DFT results

compound; symmetry; case; method; valence band maximum below the vacuum level [eV]
rhombohedral UO2F2 (uranium difluoride dioxide); No. 166; isolated sheet, 2L; r2SCAN+rVV10+SOC; 9.02